Calculated properties

| formula | case | method | remark | V 2p3/2 core-electron binding energy shift (ΔCEBE) from V attached to O and 3 Cl in gaseous VOCl₃ [eV] | screening contribution to the V 2p3/2 CLS with respect to V bonded to O and 3 Cl in VOCl₃(g) [eV] |
|---|---|---|---|---|---|
| OH-terminated α-cristobalite SiO₂(101) bearing 4.9 single Si–OH groups per square nanometer | V atom (in Cl2H2NV; bonded to N and 2 Cl, and to O of the surface) of the adsorbed product of the step O-VCl3* + NH3 → O-VCl2(NH2)* + HCl (earlier: VCl4 binds at O-H and loses Cl as HCl), surface coverage 0.61 nm⁻² | r2SCAN ΔSCF on r2SCAN+rVV10 geometries | not checked against measurements; the product may have lower forms; less sure, as electrons probably drifted into a level that the hole pulls down; about the mean of a spin-split line; less sure for a transition metal in a compound | -2.29 | -0.75 |